Computed values

We ran DFT-r2SCAN on a Zn atom (bonded to 4 O; 2.52 Å from the defect) at interstitial H (charge +1; as a hydroxyl; nearest metals Zn at 2.5 Å, Zn at 2.5 Å, Zn at 2.6 Å, Zn at 2.8 Å and Zn at 2.9 Å) in amorphous Ga-Zn oxide (Ga:Zn = 1:5) (remark: such values missed their lab check; a learned potential made the glass; includes a lasting rearrangement of the glass) and found that its ⁶⁷Zn C_Q is 27.7 MHz and its EFG tensor asymmetry is 0.59.

When the iridium interstitial in monoclinic hafnium(IV) oxide (charge +2, spin 1/2, about Ci symmetry, nucleus: Hf with 7 O at 2.04 to 2.26 Å, 3.78 Å from the atom with the most spin, mean of 2 alike) is calculated with DFT-HSE06 (remark: hardly checked against measurements for such a metal; the isotropic part lacks core polarization), the A_iso(¹⁷⁷Hf) is -1.78 MHz and the axial part (A∥ − A_iso)/2 of the ¹⁷⁷Hf hyperfine tensor is -0.08 MHz.

When a Ga atom (bonded to 5 O; 2.85 Å from the defect) at an O vacancy holding two H (charge +2; as one H on metal and a hydroxyl; the missing O was bonded to 2 Ga and 1 Zn; nearest metals Ga at 1.8 Å, Zn at 1.9 Å, Ga at 2.8 Å, Ga at 3.2 Å and In at 3.5 Å) in amorphous In-Ga-Zn-O (In:Ga:Zn = 10:1:1) is calculated with LAK on r2SCAN geometries (remark: such values missed their lab check; a learned potential made the glass), the ⁷¹Ga quadrupole coupling constant (C_Q) is 23.8 MHz.

When gaseous HOBr (name: hypobromous acid) is calculated with binary-encounter-Bethe (BEB) theory on G0W0 levels//ωB97X-D3(BJ) (remark: not checked against measurements), the total electron-impact ionization cross section at 12 eV is 0.217 Å², the total electron-impact ionization cross section at 15 eV is 0.914 Å², the total electron-impact ionization cross section at 20 eV is 2.26 Å², the total electron-impact ionization cross section at 30 eV is 4.12 Å², the total electron-impact ionization cross section at 50 eV is 5.68 Å² and the total electron-impact ionization cross section at 70 eV is 6.03 Å².

When the anation of [V(H2O)6]³⁺ by C2H4NO2⁻ in aqueous medium to yield [V(C2H5NO2)(OH)(H2O)4]²⁺ and H2O (ligand, in any protonation state: glycinate) is calculated with PBE0-D3(BJ)/SMD//B3LYP-D4 with no outer waters (remark: the same calculation in ωB97M-V/SMD missed its lab check; the method's mean absolute error on like measurements is 10.0 log units), the log10 of the complex formation constant at 25 °C is 24.1.

When the reaction SiFI3* → SiI3* + F* on Co/Si-terminated CoSi2(110) is calculated with optB88-vdW//rev-vdW-DF2 (remark: the same calculation in rev-vdW-DF2 missed its lab check; the path may rise further; only an estimate, as no saddle converged; further bonds break past the saddle), the activation energy from the adsorbed reactant is 0.00 eV and the E_a,app (from the gas-phase reactant) is -1.10 eV.

We ran RPBE//rev-vdW-DF2 on the elementary step Ru(acac)3* → Ru(acac)2* + acac* on Ru(0001) with 3.1 C2H5 nm⁻² preadsorbed (1.59 nm² cell, acac: acetylacetonate) (remark: a lower path may have been missed; only an estimate, as no saddle converged; the reactant is unbound in this method, so this means little) and found that its activation energy from the adsorbed reactant is 1.36 eV.

We ran DFT-PBEsol on Pd interface diffusion at the Rh(111) ∥ α-Al2O3(0001) CSL interface (Al-terminated) (3:1 coincidence cell, rotation angle 30°, Al2O3 strained by -2.2% and -2.2%) (remark: the same calculation in r2SCAN missed its lab check; an idealized interface; the cell's two interfaces act on each other across the thin layer) and found that its ΔE_seg (reference: most stable solute site in bulk Rh, negative = segregation favored) is -0.19 eV.

When hafnium at the antimony position in orthorhombic diantimony triselenide (4c site, 5-fold coordinated by selenium, average site–Se distance 2.84 Å) is calculated with r2SCAN+rVV10, the Bader charge on Hf for defect charge state q = +1 is 2.09 e and the Bader charge on Hf for defect charge state q = -1 is 2.06 e.

When an O atom (bonded to 1 In and 2 Ga; 3.08 Å from the defect) at interstitial H (charge -1; as a hydroxyl; nearest metals Ga at 2.5 Å, Ga at 2.6 Å, In at 2.7 Å, In at 3.2 Å and Ga at 3.2 Å) in amorphous In-Ga-O with In:Ga = 1:2 is calculated with DFT-r2SCAN (remark: not checked against measurements; a learned potential made the glass; metals trap two of the electrons, and in HSE06 such forms are almost never as stable as charge +1; without the cell's charged background, about 0.2 eV higher per unit of positive charge; with the core hole its sign may differ), the initial-state O 1s core-level binding energy shift relative to the O average in the defect-free film is 0.52 eV and the defect-induced initial-state shift in the O 1s binding energy of the same atom is -0.30 eV.

When an O atom (neighbours Ga at 1.82 Å (which has 4 O), In at 2.25 Å (6 O), In at 2.31 Å (6 O), In at 2.39 Å (6 O); 2.19 Å from the defect) at an O vacancy (charge +2; the missing O was bonded to 2 In and 1 Ga; nearest metals In at 2.0 Å, In at 2.3 Å, Ga at 2.5 Å, In at 3.1 Å and In at 3.4 Å) in amorphous In-Ga-Zn-O (In:Ga:Zn = 2:1:1) is calculated with HSE06 ΔSCF on r2SCAN geometries (remark: not checked against measurements; a learned potential made the glass; includes a lasting rearrangement of the glass; without the cell's charged background, about 0.2 eV higher per unit of positive charge), the ΔBE(O 1s) relative to the O mean in the defect-free film is 0.70 eV.

When potassium at the gallium position in wurtzite gallium mononitride (#186) (charge +1, spin 3/2, about Cs symmetry, nucleus: Ga with 4 N at 1.92 to 1.96 Å, 1.96 Å from the atom with the most spin, mean of 2 alike) is calculated with DD-PBE0 on HSE06 geometries (remark: a state with opposed spins is lower; the ground state is unsure), the e²qQ/h for ⁶⁹Ga is 19.3 MHz and the net unpaired spin inside the atomic Voronoi polyhedron is -0.004 electrons.

We ran RPBE//rev-vdW-DF2 on the reaction MoP* → Mo* + P* on Mo/N-terminated β-Mo2N(001) and found that its activation energy from the adsorbed reactant is 0.56 eV.

We ran RPBE//r2SCAN+rVV10 on the reaction 1/2 Br2(g) → Br(surface) on molybdenum (211) surface, bare before adsorption, with 6.2 × 10¹⁴ Br atoms/cm² adsorbed (A = 0.97 nm² per surface cell) (remark: r2SCAN+rVV10 missed its lab check; r2SCAN+rVV10's magnetism here may be an artefact) and found that its mean ΔE_rxn from zero up to this coverage is -2.33 eV and its mean ΔE_rxn from 4.1 nm⁻² up to this coverage is -1.61 eV.

We ran HISS on interstitial O near the interface of SiO2 on the polar faces of GaN (6.2 Å into the amorphous SiO2 from interface 1, the Ga face, (0001), of GaN against SiO2, bonded to 1 O + 1 Si at charge +1, bonded to 1 Ga + 1 Si at charge -2, Fermi level at the VBM of GaN, against O2 molecules) (remark: one site in one model; its depth differs with its charge; not checked against measurements) and found that its formation energy, charge state +1 is 1.37 eV, its formation energy, charge state -1 is 3.41 eV and its formation energy, charge state -2 is 6.44 eV.

When Si nitride Si-N scission by HF (SiF3-N(SiH3)2 cluster, aqueous phase) (extra explicit waters: 4, etchant: 1 M, mechanism: associative, path: alternative to the lowest found) is calculated with ωB97M-V/SMD//B3LYP-D4 (remark: this method missed its lab check; ωB97M-V's Si-N barriers are far below those from measured etch rates), the free energy of activation ΔG_act (25 °C, max. rise from reactants or any prior minimum) is 35.4 kJ mol⁻¹.

We ran rev-vdW-DF2 on Cp–SiI3 bond breaking, cyclo[CH(SiI3)CHCHCHCH]* → (Cp)* + SiI3*, on Si/Ti-terminated C54 TiSi2 (131) (lattice parameters a < b < c) (remark: it probably has a faster way to split) and found that its length of the breaking Si-C bond in the transition state is 2.29 angstrom, its ν‡ (magnitude of the imaginary frequency, fixed slab) is 70 cm⁻¹, its q_Bader(ads) at the TS is -0.89 e and its ZPE correction to the forward barrier is 0.00 eV.

When the reaction NiCp(NO)* → Ni(cyclo[CCHCHCHCH])(NO)* + H* on Ni-terminated δ-Ni2Si(100) (axes b < a < c) precovered with 22.9 Ni per nm² (lateral cell area: 1.05 nm²) is calculated with harmonic transition-state theory on rev-vdW-DF2 (remark: this method missed its lab check on clean surfaces' barriers; the program warned about an electronic state; may be too fast, as any rise to the separated fragments isn't counted), the log10(k_1/s⁻¹), forward step, T = 200 °C is 5.9, the log10(k_1/s⁻¹), forward step, T = 300 °C is 7.1, the log10(k_1/s⁻¹), forward step, T = 400 °C is 8.1 and the log₁₀ of the surface reaction probability per collision from the gas phase at 300 °C is 0.0.

When strontium at the zirconium position in monoclinic zirconium(IV) oxide (#14) (M_tot = 0 μ_B at q = 0, M_tot = 1 μ_B at q = -1, metastable state at q = -1) is calculated with DD-r2SCAN (remark: one charge is never the lowest (negative U); from an extrapolated curve; such values missed their lab check), the reorganisation energy λ for q = 0, starting at the q = -1 equilibrium geometry is 3.02 eV.

We ran LAK on r2SCAN geometries on AlSb (F-43m) with Se on 6.25% of the Sb sites (1.1×10²¹ cm⁻³) (periodic array of neutral dopants, at the undoped r2SCAN+rVV10 lattice, no spin-orbit coupling) (remark: not checked against measurements) and found that its doping-induced valence band edge shift (aligned at the host cores) is -0.108 eV, its band-unfolding weight of the VBM state is 93 %, its atom-projected weight of Se at the valence band edge E_V is 1.5 %, its doping-induced conduction band edge shift (aligned at the host cores) is -0.133 eV, its retained spectral weight at the conduction band minimum (CBM) is 66 % and its Se contribution to the conduction band minimum is 9.7 %.

When the etch step (*Ge)(*Si)(*SiCl)GeCl + H(g) → (*Ge)(*Si)GeHCl + *SiCl• (H• breaking the Ge-Si dimer bond, from the Ge side) on Si0.5Ge0.5(100)(2×1) with two Cl per dimer (one on each atom) (at a site with one Ge that starts bonded to Cl at 2.16, Si at 2.41, Si at 2.47 and Ge at 2.44 Å, whose 2.47 Å bond breaks, 1.22 nm² cell) is calculated with r2SCAN+rVV10 (remark: its k-points omit Γ, so the gap may be too wide; one random arrangement of the alloy), the vacuum-referenced highest occupied eigenvalue of the slab prior to the step is -6.30 eV and the E_LUMO − E_vac of the slab before reaction is -4.82 eV.

When migration of the H atom from a deeper site toward the Si-terminated (10-12) surface of TaSi2 (10 H per cell (9.8 nm⁻²), the most weakly bound one diffusing out from its most stable site within 2.15 Å depth to the most stable surface site while the others stay on the surface, no tunneling) is calculated with rev-vdW-DF2 + harmonic transition-state theory (remark: not checked against measurements; metastable, as a structure with another adatom moved lies lower), the rate constant at 200 °C expressed as log₁₀(k/s⁻¹) is 10.8, the rate constant at 300 °C expressed as log₁₀(k/s⁻¹) is 11.2 and the rate constant at 400 °C expressed as log₁₀(k/s⁻¹) is 11.5.

We ran r2SCAN on r2SCAN+rVV10 geometries on the reaction Si-H + CH3OH → Si-OCH3 + H2 of one molecule with one Si-H bond in hydrogenated a-Si containing 10 atomic percent hydrogen (represented by H12Si108) (3 typical bonds, averaged) (remark: barely checked against measurements; a learned potential made the glass; some cells of the glass have a lower form; probably about 0.2 eV too low, to judge by coupled cluster on molecules) and found that its ΔE‡ (relative to the separated gas molecule and glass) is 2.44 eV.

When an isolated Sb atom adsorbed on the basal plane of single-layer 1T-PtS2 is calculated with r2SCAN+rVV10 (remark: not checked against measurements; functionals disagree on its spin), the E_ads (vs. isolated atom, negative = bound) is -0.639 eV.

When chromium at the hafnium position in ordered Hf0.5Zr0.5O2 (#7) (polar orthorhombic phase, Hf and Zr in alternate (001) planes, charge -2, spin 2, about C1 symmetry, nucleus: Hf with 7 O at 2.04 to 2.29 Å, 3.69 Å from the atom with the most spin) is calculated with DFT-HSE06, the net unpaired spin inside the atomic Voronoi polyhedron is 0.005 electrons and the d-orbital spin population in the atom's PAW sphere is 0.005 electrons.

We ran HSE06//r2SCAN+rVV10 on the removal of one surface atom as SiF4(g) on α-quartz SiO2(0001), F coverage 9.7 nm⁻², following replacement of 4.2 O nm⁻² with 2 F per replaced O (A = 1.44 nm² per surface cell) (remark: not checked against measurements; an upper bound) and found that its minimum removal energy over the sites sampled, any ligands coming from the surface is 1.07 eV.

When ruthenium at the aluminum position in alpha-aluminum(III) oxide (charge +1, spin 1, about C1 symmetry, nucleus: Ru with 6 O at 1.93 to 1.99 Å, part of the defect and with the most spin) is calculated with r2SCAN on HSE06 geometries, the net unpaired spin inside the atomic Voronoi polyhedron is 1.502 electrons.

We ran LAK on r2SCAN geometries on a Ga atom (bonded to 4 O at 1.83 to 1.85 Å) in amorphous Ga2O3 (sample 6, generated by quenching, no defect introduced) (remark: such values missed their lab check; a learned potential made the glass; the sign means little, as η is near 1) and found that its ⁷¹Ga quadrupole coupling constant (C_Q) is -13.7 MHz.

We ran DFT-r2SCAN on Zn-site Mg at a perfect (undissociated) screw dislocation in zinc monosulfide (#216) (Burgers vector 1/2⟨110⟩, line along ⟨110⟩, core structure: shuffle set, in the middle of a six-membered ring, one defect per 15.2 Å of line) (remark: this method missed its lab check in Si) and found that its segregation energy to the dislocation with E_F at VBM + 0.12 eV, sign chosen so that positive means attraction is 0.32 eV and its segregation energy to the dislocation with E_F at VBM + 2.52 eV, sign chosen so that positive means attraction is 0.32 eV.

When a Si vacancy near the SiO2/4H-SiC(1-100) interface (4-fold C-coordinated site in 4H-SiC, 2.8 Å away from interface 1) is calculated with DFT-HSE06 (remark: one site in one model; this method missed its lab check), the Hubbard U of the defect level, U_eff, with q = -2 as the middle charge state is 0.62 eV and the Hubbard U of the defect level, U_eff, with q = -3 as the middle charge state is 0.63 eV.

We ran DFT-r2SCAN on an In atom (with a share of the trapped electrons; neighbours O at 2.09, 2.14, 2.15 and 2.23 Å; nearest metal Zn at 2.81 Å; 1.99 Å from the defect) at an O vacancy with one H 2.1 Å away (charge -1; as H on metal; the missing O was bonded to 2 In and 2 Zn; the metals nearest to the vacant site are Zn at 1.7 Å, In at 2.0 Å, Zn at 2.3 Å, In at 2.6 Å and Zn at 2.6 Å) in amorphous In-Zn-O with In:Zn = 1:3 (remark: not checked against measurements; a learned potential made the glass; it may ionize in a larger cell; metals trap two of the electrons, and in HSE06 such forms are almost never as stable as charge +1; without the cell's charged background, about 0.2 eV higher per unit of positive charge; with the core hole its sign may differ) and found that its initial-state In 1s core-level binding energy shift relative to the In average in the defect-free film is 0.09 eV and its defect-induced initial-state shift in the In 1s binding energy of the same atom is 0.22 eV.

We ran HSE06 on r2SCAN geometries on an O atom (bonded to 3 Zn; 2.06 Å from the defect) at interstitial H (charge -1; as a hydroxyl; nearest metals Zn at 2.4 Å, Zn at 2.4 Å, Zn at 2.7 Å, Zn at 2.9 Å and Ga at 3.3 Å) in amorphous Ga-Zn-O with Ga:Zn = 1:2 (remark: such values missed their lab check; a learned potential made the glass; metals trap two of the electrons, and in HSE06 such forms are almost never as stable as charge +1; includes a lasting rearrangement of the glass) and found that its ¹⁷O quadrupolar coupling constant C_Q is 3.59 MHz.